Calculated properties

amorphous multicomponent oxide with In, Ga and Zn cations in a mole ratio of 5:1:6, Ga atom (bonded to 5 O; 3.69 Å from the defect) at an O vacancy (charge 0; the missing O was bonded to 2 In and 2 Zn; nearest metals In at 1.8 Å, In at 1.9 Å, Zn at 2.0 Å, Zn at 2.6 Å and Ga at 3.7 Å)
functional: LAK on r2SCAN geometries
remark: such values missed their lab check; a learned potential made the glass
⁷¹Ga quadrupolar coupling constant C_Q: -10.7 MHz

Si-Ge bond oxidation in an aqueous medium with HO$_2$⁻ as the oxidant (SiGe represented by a SiH$_2$(GeH$_3$)-GeH$_3$ cluster), 1 M etchant, +4 explicit H2O, multi-step oxidation
functional: r2SCAN-D4/SMD//B3LYP-D4
remark: this method missed its lab check
G$_{rel}$ of the reactant complex (RC) at 25 °C, with the infinitely separated reactants set to zero: 23.1 kJ/mol
G$_{rel}$ of the 1st TS (forming Si–O bond, 25 °C, zero at separated reactants): 37.4 kJ/mol
Gibbs free energy of the intermediate (adduct) relative to the separated reactants at 25 °C: 16.1 kJ/mol
relative Gibbs energy of TS2 at 25 °C (forming Ge–O, breaking Si–Ge and O–O, transferring H, separated reactants = 0): 22.3 kJ/mol
ΔG of the product complex vs. separated reactants (25 °C): -409.4 kJ/mol

fifth transition state in the aqueous cleavage of the Si-N bond of Si(CH3)(NH2)2-NHSiH3 (a cluster model of SiCN) by HF2⁻ with NH4⁺, 3 further explicit waters, etchant at 1 mol/L, its parts already together, associative path; at this point: H transfer
functional: B3LYP-D4/C-PCM
silicon–nitrogen separation along the bond to the leaving group: 2.048 Å
magnitude of the imaginary vibrational frequency: 997 1/cm

amorphous GaZnO_x (Ga/Zn = 2/1), H atom (of a hydroxyl; nearest O at 0.974 and 1.95 Å; its O has Zn at 1.91 Å (which has 4 O), Ga at 2.03 Å (5 O)) at interstitial H (charge +1; as a hydroxyl; nearest metals Zn at 2.4 Å, Zn at 2.5 Å, Ga at 2.6 Å, Zn at 2.7 Å and Ga at 3.0 Å)
functional: LAK on r2SCAN geometries
remark: such values missed their lab check, which had only other elements; a learned potential made the glass; includes a lasting rearrangement of the glass
²H quadrupolar coupling constant (C_Q): 0.262 MHz
asymmetry parameter of the nuclear quadrupole interaction: 0.06

tetragonal strontium titanate (I4/mcm), Mg$_{\mathrm{Ti}}$-Nb$_{\mathrm{Ti}}$ pair, q = -1
functional: DFT-r2SCAN
remark: such values missed their lab check
initial-state O 1s core-level binding energy shift relative to the pristine crystal for an atom 0.2 Å from the defect center: -0.04 eV
initial-state O 1s core-level binding-energy shift relative to the perfect crystal (single atom 2.7 Å from the defect center, lower value of the 2 inequivalent sites at that distance): -0.31 eV
initial-state O 1s core-level binding energy shift relative to the pristine crystal for an atom 2.7 Å from the defect center (higher value of 2 inequivalent site types at that distance): 0.19 eV
initial-state O 1s core-level binding energy shift relative to the pristine crystal, averaged over 2 atoms at 2.8 Å from the defect center (lower value of 2 inequivalent site types at that distance): -0.34 eV
initial-state ΔE$_B$(O 1s) w.r.t. perfect crystal (avg. of 2 atoms at r = 2.8 Å from defect center, higher-valued of 2 site types at this r): 0.23 eV
initial-state O 1s core-level binding-energy shift relative to the perfect crystal (single atom 2.9 Å from the defect center, lower value of the 2 inequivalent sites at that distance): -0.36 eV

additional platinum atom in the amorphous W$_{36}$Si$_{14}$N$_{50}$ matrix, starting positions at the largest voids, after relaxation, mean over sites
functional: RPBE on r2SCAN geometries
remark: the same calculation in r2SCAN missed its lab check; a learned potential made the glass; the glass settled further at some sites; single hops understate the barrier to diffusion
smallest single-jump activation barrier: 1.11 eV
saddle-point energy of the lowest-barrier hop relative to bulk Pt: 1.81 eV

SiH3Cl adsorbed on bare monoclinic HfO2(-111), coverage 0.76 per nm², reacted: split into SiH3 (on O) and Cl (on Hf), 1 Si-Cl bond opened
functional: HSE06-D3//r2SCAN+rVV10
remark: not checked against measurements; other products may be lower
reactive adsorption energy relative to the gas-phase molecule (negative = exothermic): -2.48 eV

amorphous InGaO_x (In/Ga = 2/1), metal with a share of the trapped electrons at an O vacancy holding one H (charge -1; with two electrons trapped on metals)
functional: LAK ΔSCF on r2SCAN geometries
remark: not checked against measurements; a learned potential made the glass; most sites may ionize in a larger cell; some sites aren't minima in HSE06; some sites include a lasting rearrangement of the glass; most sites are probably less stable than at charge +1
Ga 2p binding energy shift scatter (1σ, 16 sites where the selected atom is Ga): 0.17 eV
In 3d binding energy shift scatter (1σ, 26 sites where the selected atom is In): 0.21 eV

O vacancy plus H close to the interface between orthorhombic-phase Hf$_{0.5}$Zr$_{0.5}$O$_2$(100) and amorphous SiO$_2$, 0.3 Å from interface 2, on the orthorhombic Hf$_{0.5}$Zr$_{0.5}$O$_2$ side
functional: DFT-HSE06
remark: one site in one model; the passivant doesn't stay bonded at the defect; a nearby site is lower; a lower state of another sort isn't counted; includes a wider rearrangement of the stack; its depth differs with its charge; this method missed its lab check
CTL (+3/+1) relative to the o-Hf$_{0.5}$Zr$_{0.5}$O$_2$ VBM: 2.84 eV

hydrolysis of Si-O in the SiF$_2$-O linkage of the SiF$_2$O(SiH$_2$O) ring (cluster model of strained SiO$_2$) by water with H$_3$PO$_4$ assisting, in aqueous solution, 3 added explicit waters, c(etchant) = 1 mol/L, associative path instead of the lowest path located
functional: r2SCAN-D4/SMD//B3LYP-D4
remark: this method missed its lab check; rough, as a constrained structure stands in for a saddle
maximum Gibbs energy rise from the reactants or any minimum to a later transition state at 25 °C: 25.0 kJ/mol

aqueous Si–O hydrolysis (cluster: Si(OSiH$_3$)$_3$-OH, model for: SiO$_2$, reagent: H2O, assisting species: NH$_3$), 3 added explicit waters, c(etchant) = 1 mol/L, associative path instead of the lowest path located
functional: ωB97M-V/SMD//B3LYP-D4
remark: this method missed its lab check
maximum Gibbs energy rise from the reactants or any minimum to a later transition state at 25 °C: 62.3 kJ/mol

aqueous H$_2$O$_2$ etch step on an oxidized Ge nitride surface (cluster GeF$_3$-NH$_2$, Ge-N bond broken, O-O bond kept), associative attack at 1 molar etchant, with 3 more water molecules included explicitly
functional: ωB97M-V/C-PCM//B3LYP-D4
remark: this method missed its lab check
G$_{rel}$ of the reactant complex (RC) at 25 °C, with the infinitely separated reactants set to zero: 38.3 kJ/mol
free energy of intermediate 1 (adduct) at 25 °C with respect to the separated reactants: 1.9 kJ/mol
TS2 free energy referenced to the free reactants (H-transfer step, T = 25 °C): 6.2 kJ/mol
G$_{rel}$ of intermediate 2 (adduct, 25 °C, reference: reactants at infinite separation): 1.8 kJ/mol
Gibbs free energy of the third intermediate (adduct) relative to the separated reactants at 25 °C: -40.2 kJ/mol
Gibbs energy change from the isolated reactants to the fourth transition state (germanium–oxygen bond formation) at 25 °C: -34.0 kJ/mol

Ga$_2$O$_3$ in the amorphous phase, Ga atom (with a share of the trapped electrons; neighbours O at 1.87, 1.89 and 1.92 Å; nearest metal Ga at 2.46 Å; 1.53 Å from the defect) at an O vacancy (charge 0; the missing O was bonded to 3 Ga; nearest metals Ga at 1.4 Å, Ga at 1.5 Å, Ga at 2.8 Å, Ga at 3.2 Å and Ga at 3.3 Å)
functional: HSE06 ΔSCF on r2SCAN geometries
remark: not checked against measurements; a learned potential made the glass
Ga 2p core-level binding energy shift relative to the Ga average in the defect-free film: -0.57 eV

oxygen vacancy in amorphous In–Si–Zn–O (In:Si:Zn = 3:1:2)
functional: DFT-r2SCAN
remark: a learned potential made the glass; not checked against measurements
site-to-site standard deviation of the minimum single-hop vacancy migration barrier, q = +2: 0.37 eV

single aluminum adatom at an A-type step, with its square microfacet, on Zn(0001)
functional: transition-state theory on RPBE with r2SCAN+rVV10's prefactor
remark: the same calculation in r2SCAN+rVV10 missed its lab check on barriers; the adatom is metastable, as it's lower once it enters or rearranges the surface; only a scale, as the barrier is under 3 kT
hop frequency per pathway on the terrace at 25 °C: 2.3e+12 s⁻¹
hop frequency per pathway on the terrace at 100 °C: 2.4e+12 s⁻¹
hop frequency per pathway on the terrace at 250 °C: 2.4e+12 s⁻¹
hop frequency per pathway on the terrace at 400 °C: 2.5e+12 s⁻¹

InAs (F-43m), in biaxial tension in (100), equal strains in the plane, free along its normal
functional: DFT-r2SCAN
d(In–As) of the most stretched bond at biaxial strain ε = 10%: 2.730 Å
d(In–As) of the most stretched bond at biaxial strain ε = 12%: 2.747 Å
d(In–As) of the most stretched bond at biaxial strain ε = 14%: 2.766 Å
d(In–As) of the most stretched bond at biaxial strain ε = 16%: 2.785 Å
d(In–As) of the most stretched bond at biaxial strain ε = 18%: 2.802 Å
d(In–As) of the most stretched bond at biaxial strain ε = 20%: 2.817 Å

Mn at the (20-21)[1-210] symmetric tilt grain boundary in hcp Ru, substituting for Ru, 1.39 solute atoms per nm²
functional: LDA + Landauer transport
remark: the same calculation in r2SCAN missed its lab check on pure metals' clean boundaries; what a magnetic solute adds depends strongly on the functional; may not be converged
RA of the spin-up channel alone: 0.991 fΩ m²
AR_↓: 1.09 fΩ m²

monoclinic zirconia (P2$_1$/c), La$_{\mathrm{Zr}}$-Ta$_{\mathrm{Zr}}$ pair, charge -1, spin 1/2, about C1 symmetry, nucleus: O with 1 Ta at 2.14 Å and 3 Zr at 2.17 to 2.26 Å, 2.14 Å from the atom with the most spin
functional: DD-PBE0 on HSE06 geometries
a$_{iso}$(¹⁷O): 1.12 MHz
uniaxial hyperfine constant b of the oxygen-17 nucleus (A∥ = a + 2b): -3.34 MHz
¹⁷O quadrupolar coupling constant C$_Q$: -1.05 MHz
∫(ρ↑ − ρ↓) dV over the atom's Voronoi cell: 0.035 electrons

pristine anatase TiO$_2$(101), O atom (bonded to H and C; donating an H bond to O) of intact adsorbed EtCOOH, surface coverage 0.86 nm⁻²
functional: r2SCAN+rVV10
length of the O–H bond: 1.01 Å
length of the O–C bond: 1.30 Å
H···acceptor distance of the hydrogen bond donated to O: 1.58 Å
Δz above the uppermost heavy atom of the adsorbate-free surface: 2.0 Å

MgO (magnesium oxide), Ga$_{\mathrm{Mg}}$-Ga$_{\mathrm{Mg}}$ pair, charge -1, spin 1/2, about C2h symmetry, nucleus: Mg with 6 O at 2.01 to 2.12 Å, 4.45 Å from the atom with the most spin, mean of 2 alike
functional: DFT-HSE06
remark: this charge is never the stable one; the isotropic part lacks core polarization
A$_{iso}$(²⁵Mg): -2.68 MHz
axial component b of the ²⁵Mg hyperfine tensor (A$_∥$ = A$_{iso}$ + 2b): -0.25 MHz

theta-Al2O3 (C2/m), N on O's site next to interstitial H, charge +1, spin 1/2, on the O site with 3 Al at a mean 1.79 Å, about C1 symmetry, nucleus: N with 3 Al at 1.82 to 1.91 Å, part of the defect and with the most spin
functional: DD-PBE0 on HSE06 geometries
remark: this charge is never the stable one
¹⁴N isotropic hyperfine coupling constant: 26.3 MHz
¹⁴N anisotropic hyperfine constant b (A∥ = a + 2b): 40.3 MHz
C$_Q$(¹⁴N): 5.63 MHz
∫(ρ↑ − ρ↓) dV over the atom's Voronoi cell: 0.867 electrons

SnO$_2$(110) (rutile, fluorinated, F coverage 9.3 nm⁻²), reaction Sn* + 4 F* + 2 C2H6(g) → Sn vacancy + SnF2(C2H5)2(g) + 2 HF(g) at a top Sn atom (originally bonded to 5 O and 1 F), simulation cell with a 1.29 nm² cross-section parallel to the surface
functional: rev-vdW-DF2//r2SCAN+rVV10
remark: r2SCAN+rVV10 missed its lab check on which materials etch; sensitive to the slab's thickness
overall reaction energy per atom removed: 5.58 eV

one W atom adsorbed on two Pt monolayers grown pseudomorphically on Ir(111)
functional: RPBE
remark: the same calculation in r2SCAN+rVV10 missed its lab check on metal adatoms; the added element's arrangement is assumed
E$_{ads}$ (vs. isolated atom, negative = bound): -4.893 eV

bond scission in adsorbed SiHI$_3$ yielding SiHI$_2$* + I* on the Si/Ti-terminated (131) plane of the C54 polymorph of TiSi$_2$ (Miller indices for a < b < c)
functional: harmonic transition-state theory on RPBE//rev-vdW-DF2
remark: it probably has a faster way to split; further bonds break past the saddle
decadic logarithm of the forward rate coefficient in s⁻¹ at 200 °C: 12.0
decadic logarithm of the forward rate coefficient in s⁻¹ at 300 °C: 12.1
decadic logarithm of the forward rate coefficient in s⁻¹ at 400 °C: 12.2
log10 k$_b$ (s⁻¹ per site, unit coverages) at 300 °C: 1.6
log10 of the fraction of gas-phase collisions with the surface that lead to reaction at 300 °C: 0.0

a Si dangling bond (backed by two Ge and one O) near the interface of HfO2/SiO2 on Si0.75Ge0.25(001) strained to Si, 0.4 Å into the Si0.75Ge0.25 from interface 4, the lower (001) face of Si0.75Ge0.25 against SiO2, total charge 0, reaction: Si• + H2 → Si-H + H
functional: RPBE
remark: one path at one site in one model; the same calculation in HSE06 missed its lab check
ΔE of reaction, isolated reactants to isolated products: 1.10 eV

fluorine substituting for oxygen in amorphous indium zinc oxide with In:Zn = 1:3, O site, originally CN = 4 with r(Zn–O) = 1.99, 2.02 Å and r(In–O) = 2.13, 2.30 Å
functional: HISS
remark: a learned potential made the glass; not checked against measurements; one site in one model; includes a lasting rearrangement of the glass
O vacancy filling energy relative to ½F$_2$ (q = 0 empty, q = +1 filled, E$_F$ at the CBM, negative if exothermic): -4.95 eV
O vacancy filling energy relative to ½F$_2$ (q = +2 empty, q = +1 filled, E$_F$ at the CBM, negative if exothermic): -5.20 eV

(001) SnF$_4$, reaction Sn(SCH3)* + 3 F* → Sn vacancy + SnF3(SCH3)(g) at a top Sn atom (originally bonded to 6 F), simulation cell with a 1.65 nm² cross-section parallel to the surface
functional: RPBE//r2SCAN+rVV10
remark: not checked against measurements
energy change on desorption of the etch product: 1.32 eV

an adatom of Cl on free-standing monolayer MoS2 (2H) under 4% biaxial tension
functional: DFT-HSE06
remark: such sites, shapes and spins missed their lab check
perpendicular height of the Cl atom above the sheet's outermost atomic plane for q = 0: 2.40 Å
Bader partial charge on the Cl atom, cell charge 0: -0.31 e
total spin moment, charge state -1: 0.0 μ_B
shortest Cl–S interatomic distance at charge -1: 3.01 Å
perpendicular height of the Cl atom above the sheet's outermost atomic plane for q = -1: 2.36 Å
Bader partial charge on the Cl atom, cell charge -1: -0.68 e

the gas-phase dissociative ionization e⁻ + RuH(hfac)(CO)2 → RuH(hfac)(CO) + CO⁺ + 2 e⁻, hfac: hexafluoroacetylacetonato
functional: B2GP-PLYP-D3(BJ)//ωB97X-D3(BJ)
remark: not checked against measurements
reaction threshold energy from thermochemistry at 0 K: 16.63 eV

NH$_2$ adsorbed on the clean Re(0001) surface, non-dissociative adsorption, θ = 0.95 nm⁻²
functional: r2SCAN+rVV10
remark: this method missed its lab check
adsorption energy E$_{ads}$ (negative = exothermic): -3.34 eV

GaAs (gallium arsenide), B$_{\mathrm{Ga}}$-Va$_{\mathrm{As}}$ pair, charge 0, spin 1/2, about Cs symmetry, nucleus: As with 4 Ga at 2.45 to 2.46 Å, 5.87 Å from the atom with the most spin
functional: DFT-HSE06
remark: this charge is never the stable one; the isotropic part lacks core polarization; in a test radical the isotropic part was over 25% off the all-electron value
⁷⁵As A-tensor principal value closest to zero: 67.1 MHz
arsenic-75 hyperfine tensor eigenvalue with the middle absolute value: 68.0 MHz
principal HFCC A(⁷⁵As), greatest in magnitude: 86.5 MHz

transfer of a (CH$_3$)$_3$CN ligand from adsorbed Mo((CH$_3$)$_3$CN)2(N(CH$_3$)$_2$)2 to the Mo(110) surface, giving Mo((CH$_3$)$_3$CN)(N(CH$_3$)$_2$)2* + (CH$_3$)$_3$CN*, with 14.3 Zn atoms per nm² already adsorbed, 1.75 nm² of surface per periodic cell
functional: harmonic transition-state theory on r2SCAN+rVV10//rev-vdW-DF2
remark: the same calculation in rev-vdW-DF2 missed its lab check on clean surfaces' barriers; may be too fast, as any rise to the separated fragments isn't counted
decadic logarithm of the forward rate coefficient in s⁻¹ at 200 °C: -6.8
decadic logarithm of the forward rate coefficient in s⁻¹ at 300 °C: -3.6
decadic logarithm of the forward rate coefficient in s⁻¹ at 400 °C: -1.4
log10 of the fraction of gas-phase collisions with the surface that lead to reaction at 300 °C: -11.4